F_i at the (011) twin boundary in TiSi2 (C54), 0.88 at./nm² of solute, a < b < c; RPBE (remark: not checked against measurements); lowest segregation energy relative to the same kind of site in bulk TiSi2 (negative if bound): -1.12 eV